DFT results

| Crystal | Space group | Method | Result |
|---|---|---|---|
| Li3Pm2YS6 | C2/m | r2SCAN shifted to the HSE06 gap | index of refraction at 589 nm for light polarized perpendicular to the ab-plane 2.38; refractive index at 589 nm for light polarized along a 2.50; n (E ∥ b, λ = 589 nm) 2.50 |
| Al2RuNi9 | #123 | DFT (r2SCAN) | average Bader volume of Ni 12.2 Å³; average Bader volume of Ru 14.0 Å³; average Bader volume of Al 5.1 Å³ |
| Hg3Rb2Cl8 | #12 | r2SCAN+rVV10 | electron effective mass m_e* at 28° from the (001) normal 0.59 m₀; electron effective mass along b 0.69 m₀; electron effective mass at 10° from [10−1] 0.80 m₀ |
| Cu3SmPb2Sr2O8 | #123 | r2SCAN+U | main component V_zz of the EFG tensor at Sr -1.68 ×10²¹ V/m²; η_Q(Sr) 0.00; Sr quadrupolar coupling constant C_Q (absolute value) 12.4 MHz; Sr NQR frequency ν_NQR (highest line) 2.06 MHz; main component V_zz of the EFG tensor at Pb -63.6 ×10²¹ V/m²; η_Q(Pb) 0.00 |
| BiGaNi2Ti2 | #122 | DFT (r2SCAN) | Ni quadrupolar coupling constant C_Q (absolute value) 16.7 MHz; Ni NQR frequency ν_NQR (highest line) 9.51 MHz; main component V_zz of the EFG tensor at Ga -1.99 ×10²¹ V/m²; η_Q(Ga) 0.00; Ga quadrupolar coupling constant C_Q (absolute value) 8.22 MHz; Ga NQR frequency ν_NQR (highest line) 4.11 MHz |
| InTl2CsCl4 | #10 | r2SCAN+rVV10 | m_e* along [101] 0.32 m₀; electron effective mass along b 0.34 m₀; m_e* along [10−1] 1.7 m₀ |
| InPS4 | #112 | r2SCAN+rVV10 | average Bader volume of In 17.8 Å³; average Bader volume of P 10.8 Å³; average Bader volume of S 31.4 Å³ |
| AlCa4P | #13 | DFT (r2SCAN) | aluminum 3p occupation number per atom 3.9; centre of gravity of the occupied Al 3p states with respect to the Fermi energy -0.77 eV; phosphorus 3p occupation number per atom 5.0; centre of gravity of the occupied P 3p states with respect to the Fermi energy -2.51 eV |